Computed values

| Crystal | Space group | Theory | Result |
|---|---|---|---|
| tetragonal Sc5RhAl4 | P4/mmm | r²SCAN | electrons per atom (filled shells, Sc 3d) 1.9; band centre from the Fermi level (filled shells, Sc 3d) -2.01 eV; electrons per atom (filled shells, Rh 4d) 8.4; band centre from the Fermi level (filled shells, Rh 4d) -2.85 eV; electrons per atom (filled shells, Al 3p) 2.4; band centre from the Fermi level (filled shells, Al 3p) -2.67 eV |
| rhombohedral Rb4CePm3S8 | R-3m | r²SCAN+rVV10 | electrons per atom (filled shells, Rb 4p) 6.0; band centre from the valence band top (filled shells, Rb 4p) -11.85 eV; electrons per atom (filled shells, Ce 5d) 1.7; electrons per atom (filled shells, Ce 4f) 1.2; band centre from the valence band top (filled shells, Ce 4f) -0.29 eV; electrons per atom (filled shells, Pm 5d) 1.8 |
| Ni3Zn2As | R-3m | r²SCAN | electrons per atom (filled shells, Ni 3d) 9.0; band centre from the Fermi level (filled shells, Ni 3d) -2.18 eV; electrons per atom (filled shells, Zn 3d) 10; band centre from the Fermi level (filled shells, Zn 3d) -7.65 eV; electrons per atom (filled shells, As 4s) 1.6; band centre from the Fermi level (filled shells, As 4s) -13.02 eV |
| orthorhombic SrGeOS | Pbcm | r²SCAN | electrons per atom (filled shells, Ge 4s) 1.5; band centre from the valence band top (filled shells, Ge 4s) -5.48 eV; electrons per atom (filled shells, Ge 4p) 1.7; band centre from the valence band top (filled shells, Ge 4p) -2.99 eV; electrons per atom (filled shells, O 2p) 5.1; band centre from the valence band top (filled shells, O 2p) -3.60 eV |
| Li3Fe2Cl8 | C2/m | r²SCAN+U | electrons per atom (filled shells, Fe 3d) 6.0; band centre from the Fermi level (filled shells, Fe 3d) -5.52 eV; electrons per atom (filled shells, Cl 3p) 5.6; band centre from the Fermi level (filled shells, Cl 3p) -2.95 eV |
| hexagonal Hf3RhIrCuAl3 | P-6 | r²SCAN | electrons per atom (filled shells, Cu 3d) 9.7; band centre from the Fermi level (filled shells, Cu 3d) -4.21 eV; electrons per atom (filled shells, Al 3p) 2.4; band centre from the Fermi level (filled shells, Al 3p) -3.36 eV |
| monoclinic La4IrPt | C2/c | r²SCAN | electrons per atom (filled shells, La 5d) 2.1; band centre from the Fermi level (filled shells, La 5d) -1.92 eV; electrons per atom (filled shells, La 4f) 0.2; band centre from the Fermi level (filled shells, La 4f) -2.28 eV; electrons per atom (filled shells, Ir 5d) 7.9; band centre from the Fermi level (filled shells, Ir 5d) -2.84 eV |
| Au4Zn5 | I4/mmm | r²SCAN | electrons per atom (filled shells, Au 5d) 9.8; band centre from the Fermi level (filled shells, Au 5d) -5.11 eV; electrons per atom (filled shells, Zn 3d) 10; band centre from the Fermi level (filled shells, Zn 3d) -7.97 eV |
| MoOI2 | C2/m | r²SCAN+U+rVV10 | electrons per atom (filled shells, Mo 4d) 4.2; band centre from the Fermi level (filled shells, Mo 4d) -4.04 eV; electrons per atom (filled shells, O 2p) 4.8; band centre from the Fermi level (filled shells, O 2p) -4.67 eV; electrons per atom (filled shells, I 5p) 5.2; band centre from the Fermi level (filled shells, I 5p) -2.89 eV |
| orthorhombic Sc6Ni5Pt | Cmmm | r²SCAN | electrons per atom (filled shells, Sc 3d) 1.9; band centre from the Fermi level (filled shells, Sc 3d) -2.32 eV; electrons per atom (filled shells, Ni 3d) 8.9; band centre from the Fermi level (filled shells, Ni 3d) -2.05 eV; electrons per atom (filled shells, Pt 5d) 9.0; band centre from the Fermi level (filled shells, Pt 5d) -4.19 eV |
| orthorhombic NiCu5Ga2 | Pbam | r²SCAN | electrons per atom (filled shells, Ga 4p) 2.7; band centre from the Fermi level (filled shells, Ga 4p) -4.26 eV |
| tetragonal Ba2Ag3ZnSb4 | P-4m2 | r²SCAN+rVV10 | electrons per atom (filled shells, Ba 5p) 6.0; band centre from the Fermi level (filled shells, Ba 5p) -14.12 eV; electrons per atom (filled shells, Ag 4d) 9.8; band centre from the Fermi level (filled shells, Ag 4d) -5.22 eV; electrons per atom (filled shells, Zn 3d) 10; band centre from the Fermi level (filled shells, Zn 3d) -7.82 eV |
| Mg3Ni3PdO8 | R-3m | r²SCAN+U | electrons per atom (filled shells, Ni 3d) 8.2; band centre from the valence band top (filled shells, Ni 3d) -2.69 eV; electrons per atom (filled shells, Pd 4d) 7.9; band centre from the valence band top (filled shells, Pd 4d) -3.79 eV; electrons per atom (filled shells, O 2p) 5.2; band centre from the valence band top (filled shells, O 2p) -2.96 eV |
| RbCr(CO3)2 | R-3 | r²SCAN+U | electrons per atom (filled shells, O 2p) 4.8; band centre from the valence band top (filled shells, O 2p) -3.61 eV |
| tetragonal La2Pt4Al3Ge | P-4m2 | r²SCAN | electrons per atom (filled shells, La 5d) 2.1; band centre from the Fermi level (filled shells, La 5d) -2.74 eV; electrons per atom (filled shells, La 4f) 0.2; band centre from the Fermi level (filled shells, La 4f) -2.14 eV; electrons per atom (filled shells, Pt 5d) 9.0; band centre from the Fermi level (filled shells, Pt 5d) -3.82 eV |
| cubic Zr6Zn23As | Fm-3m | r²SCAN | electrons per atom (filled shells, Zr 4d) 3.8; band centre from the Fermi level (filled shells, Zr 4d) -2.35 eV; electrons per atom (filled shells, Zn 3d) 10; band centre from the Fermi level (filled shells, Zn 3d) -7.92 eV; electrons per atom (filled shells, As 4s) 1.5; band centre from the Fermi level (filled shells, As 4s) -12.19 eV |